{"formula": "amorphous HfO2 surface bearing 6.7 OH groups per nm²", "case": "reaction O-H* + MoO2Cl2 → O-MoO2Cl* + HCl at a full inhibitor layer of trimethoxy(propyl)silane (bound by Si(nPr)(OMe)3 + H* → SiC5H13O2* + CH4O; 2.5 per nm²), less one molecule per cell,, 1.19 nm² cell, gas at 10 Pa", "xc": "transition-state theory on optB88-vdW//r2SCAN+rVV10", "remark": "not checked against measurements; an unconfirmed saddle; one patch of a glass that a learned potential made; with estimated vibrations", "Arrhenius E_a of the reaction from the adsorbed state at 400 °C [eV]": 0.77, "log10 of the first-order rate constant for reaction of the adsorbed species, in s⁻¹, at 400 °C": 7.5, "log10(k_rev/s⁻¹) at 400 °C": 10.9, "log10 of the reaction probability per impingement at T = 400 °C": 0.0}